DFT results

r2SCANh gives sulvanite Cu3NbTe4 (P-43m) a net spin moment of 0.00 Bohr magnetons per atom.
r2SCAN gives BaTi2O5 (C2) a calculated direct band gap of 3.09 eV.
r2SCAN predicts that rhombohedral Ti2TlC (R-3m, #166) has a net spin moment of 0.00 Bohr magnetons per atom.
r2SCAN gives cubic NiCuAl2 (Fm-3m, #225) a minimum over directions of the r2SCAN phonon-limited resistivity ρ at 300 K of 5.33 μΩ cm, a ρ_max/ρ_min over crystal directions in r2SCAN of 1.00, a phonon-limited resistivity at 77 K from the Ziman formula (r2SCAN) of 0.77 μΩ cm, a r2SCAN phonon-limited TCR at 300 K of 0.373 % per K, a r2SCAN Drude scattering time τ at 300 K of 17.4 fs and a r2SCAN plasma frequency of 7.26 eV.
r2SCAN gives tetragonal TaNb2VIr4Ge4 (I-42m, #121) a net spin moment of 0.00 Bohr magnetons per atom.
r2SCAN predicts that the (210) tetragonal V2MoSi surface (P42/mmc, #131) has an E_surf of 2.93 J m-2.
vdW-DF3-opt2 gives La2Ge3Te5Se3S2 (Pmn21) an enthalpy of formation of -0.80 eV atom⁻¹.
r2SCAN gives monoclinic zinc diarsenide a calculated Kane energy at the minimum direct band gap of 1.28 eV.
PBEsol gives tetragonal Ta2Si (ditantalum silicide) (I4/mcm, #140) an atomic volume of 15.8 Å³ per atom.
r2SCAN predicts that the (0001) rhombohedral NaSn4As3 surface (R-3m, #166) (remark: perhaps lowered by a distortion) has an E_surf of 0.33 J m-2.
r2SCAN gives monoclinic BaSr2Nb4O8Te (P21/m, #11) a bulk elastic modulus of 117 GPa.
r2SCAN predicts that the (010) monoclinic YSc2Zr2N5 surface (C2/m, #12) has an E_surf of 1.37 J m-2.
r2SCAN gives rhombohedral CaHgTi2O6 (R3, #146) a bulk elastic modulus of 154 GPa.
a photodiode's simulation (drift-diffusion, with HSE06's gap and carriers and r2SCAN+rVV10's spectrum) predicts that rhombohedral PbBi2S4 (R-3m, #166) (wavelength: 800, thickness: 800, diameter: 10, bias: 2.8, gap: HSE06, bands: hse06) has a photodiode 3 dB bandwidth of 19.08 GHz, a photodiode quantum efficiency (QE) at 800 nm of 99 %, a bandwidth-efficiency product (BEP) of 18.80 GHz and a saturation current density J_sat of 15282.0 A/cm².
r2SCAN predicts that CmTiO3 (Pnma) has a site magnetic moment (max.) of 6.31 μB, a saturation magnetization of 1.16 T and an absolute spin polarisation at the Fermi level of 100 %.
HSE06 predicts that hexagonal ordered InSe0.75S0.25 (P63mc, #186) has a calculated bandgap energy of 1.28 eV.
r2SCAN gives orthorhombic PaO2Br (Cmcm, #63) an enthalpy of formation of -3.26 eV atom⁻¹.
r2SCAN gives tetragonal Tl3MoF6 (I4/m, #87) (remark: the magnetic order is undecided) a net spin moment of 0.30 Bohr magnetons per atom.
PBEsol gives Li16Cu32GaGe3Si12 (Im-3m) a net spin moment of 0.00 Bohr magnetons per atom.
r2SCAN gives monoclinic Co6NiCuB4 (Pm, #6) a modulus of rigidity (G) of 125 GPa and a Young's modulus (Y) of 322 GPa.
r2SCAN+rVV10 gives orthorhombic CsGaSb4 (Pnma, #62) (temperature: 300) a lattice thermal conductivity along the most conductive direction at 300 K (BTE, r2SCAN) of 3.48 W m⁻¹ K⁻¹, an isotropic average of the lattice thermal conductivity tensor at 300 K without isotopic disorder (phonon Boltzmann equation, r2SCAN meta-GGA) of 1.71 W m⁻¹ K⁻¹, a four-phonon scattering fraction for heat-carrying modes at 300 K from the Boltzmann transport equation with r2SCAN of 13.3 %, a mean free path above which phonons carry half of the heat at 300 K (Boltzmann transport, r²SCAN) of 19.5 nm, a κ_ph,a (300 K, r2SCAN BTE) of 0.83 W m⁻¹ K⁻¹ and a phonon thermal conductivity along b at 300 K from r²SCAN Boltzmann transport calculations of 3.48 W m⁻¹ K⁻¹.
r2SCAN predicts that the (0001) surface of Zr3B3N (R-3m) has an E_vac − E_F of 4.58 eV.
r2SCAN+rVV10 gives YTc2Si2 (I4/mmm) a modulus of rigidity (G) of 35 GPa and a Young's modulus (Y) of 98 GPa.
r2SCAN predicts that the (110) monoclinic MnFe6Co2 surface (C2/m, #12) has an E_vac − E_F of 4.05 eV.
r2SCAN+U predicts that orthorhombic SrPbMn2Si2O9 (Pca21, #29) has a mass density of 5.23 g/cm3.
r2SCAN gives monoclinic NaSrCdAlS4 (Pc, #7) a mass density of 3.28 g/cm3, a decomposition energy (negative if stable) of 64 meV per atom and a cohesive energy of 3.88 eV atom⁻¹.
r2SCAN+rVV10 gives the (031) orthorhombic InSi2P surface (Pmm2, #25) (remark: may be polar) an E_surf of 1.25 J m-2.
r2SCAN gives PbTa2O6 (Pnma) a bulk elastic modulus of 135 GPa.
r2SCAN+rVV10 gives orthorhombic Zr2TiS3Cl3 (Pmmn, #59) an enthalpy of formation of -1.93 eV atom⁻¹.
r2SCAN+D4 gives W2Si3As3S4 (P-6) an enthalpy of formation of -0.50 eV atom⁻¹.
r2SCAN+U predicts that the (100) surface of FePt2SbO8 (Imm2) has an E_surf of 1.08 J m-2.
r2SCAN+rVV10 gives triclinic Pt4Ge3Sb2Te3 (P1, #1) a net spin moment of 0.00 Bohr magnetons per atom.